Simulation summary

| Formula | System | Method | d_min(H···O) for O-H···O hydrogen bonds donated by the surface [Å] | Largest change in O–H bond distance upon adsorption [Å] | Largest change in C–O bond distance upon adsorption [Å] |
|---|---|---|---|---|---|
| iPrOH adsorbed on α-quartz SiO2(0001) with 9.7 geminal silanols per nm² | undissociated, 0.70 molecules/nm² | r2SCAN+rVV10 | 1.54 | 0.015 | 0.014 |